r2SCAN+U run on orthorhombic MgO5V2 [Cmcm] finished: atomic volume = 13 Å3/atom
r2SCAN+D4 run on orthorhombic Al2GeN4Zn [Pmn21] finished: net magnetization = 0.0 μ_B/atom